DFT results

Calculations on IrTeBr [P3m1, #156] with RPA@r2SCAN yield a formation energy of -0.35 eV/atom.
Calculations on TiNi3 [P21/m] with PBEsol yield a formation energy of -0.45 eV/atom. When TiNi3 (DO24, P63/mmc) is measured, the formation enthalpy is -140 kJ/mol.
Calculations on Zr5In2Cd [I4/mmm, #139] with TM (remark: doubtful: it includes the strain energy of another functional's geometry) yield a formation energy of -0.25 eV/atom.
With rev-vdW-DF2, we obtain for AuC6F5 [Cmcm, #63] a formation energy of -0.63 eV/atom.
Calculations on HfTi2Pt [Ama2, #40] with r2SCAN yield a formation energy of -0.63 eV/atom.
Calculations on Cu2Ag6In [Immm] with r2SCAN yield a formation energy of 0.06 eV/atom.
Calculations on K2CdH4 [I4/mmm] with SevenNet-0 (machine-learned potential) yield a formation energy of -0.13 eV/atom.
With rVV10, we obtain for C2H6IBi [Pbca, #61] a formation energy of -0.19 eV/atom.
With SevenNet-0 (machine-learned potential), we obtain for CaLaFe4Ge4 [P4/mmm, #123] a formation energy of -0.45 eV/atom.
Calculations on NaBH4 [Cmcm, #63] with r2SCAN yield a formation energy of -0.37 eV/atom. As measured, NaBH4 (cubic, Fm-3m) has a formation enthalpy of -183.3 kJ/mol, or -0.3166 eV/atom (298 K).
With PBEsol, we obtain for Zr3VAu2 [Cm, #8] a formation energy of -0.25 eV/atom.
Calculations on Sn3S3Se2Te [P3m1] with optB88-vdW (remark: doubtful: it includes the strain energy of another functional's geometry) yield a formation energy of -0.40 eV/atom.
With r2SCAN, we obtain for Cd3ZnSeTe3 [P3m1, #156] a formation energy of -0.59 eV/atom.
With LDA+SOC, we obtain for CaCd2SSe2 [Imm2, #44] (remark: doubtful: it includes the strain energy of another functional's geometry) a formation energy of -0.97 eV/atom.
With vdW-DF, we obtain for Y2ScIrIn3Sn2 [Amm2, #38] (remark: doubtful: it includes the strain energy of another functional's geometry) a formation energy of -0.49 eV/atom.
With AM05, we obtain for beta-HgS a formation energy of -0.28 eV/atom. When it is measured, the formation enthalpy is -53.6 kJ/mol, or -0.278 eV/atom (metacinnabar, 298.15 K).
Calculations on CaCd [Fd-3m, #227] with r2SCAN yield a formation energy of -0.26 eV/atom.
With PET-OMat-S (machine-learned potential), we obtain for Zr2CdC [P63/mmc] a formation energy of -0.60 eV/atom.
Calculations on SrTiV2O8 [C2/m, #12] with HSE06 yield a formation energy of -2.87 eV/atom.
With optB88-vdW, we obtain for Mn5Pd [P-62m, #189] a formation energy of 0.06 eV/atom.
Calculations on Ti8Ru3Ag [P4/mmm, #123] with HSE06 yield a formation energy of -0.49 eV/atom.
With r2SCAN, we obtain for NaInO2 [R-3m, #166] a formation energy of -1.92 eV/atom.
With r2SCAN, we obtain for TaNi2Al2Ge [I4/mmm] a formation energy of -0.39 eV/atom.
With PET-OMat-S+D3(BJ) (machine-learned potential), we obtain for CdZn6S7 [R3m, #160] a formation energy of -0.83 eV/atom.
With rev-vdW-DF2, we obtain for HfSn2Se6 [C2/m, #12] a formation energy of -0.63 eV/atom.
Calculations on Hf6HgBi2 [P-62m, #189] with TM (remark: doubtful: it includes the strain energy of another functional's geometry) yield a formation energy of -0.15 eV/atom.
Calculations on V5Te2 [I4/mmm, #139] with OFR2 (remark: doubtful: it includes the strain energy of another functional's geometry) yield a formation energy of -0.14 eV/atom.
Calculations on CuCoSnTe4 [Imma] with PBEsol yield a formation energy of -0.09 eV/atom.
Calculations on LaAuCu2 [R3m, #160] with PBEsol yield a formation energy of -0.33 eV/atom.
Calculations on CdAlH5 [Immm, #71] with optB88-vdW yield a formation energy of 0.02 eV/atom.
Calculations on SrPdMnGe2 [I-4m2, #119] with LDA yield a formation energy of -0.49 eV/atom.
With LAK, we obtain for Mg2Al3GaTe8 [C2, #5] (remark: doubtful: it includes the strain energy of another functional's geometry) a formation energy of -0.62 eV/atom.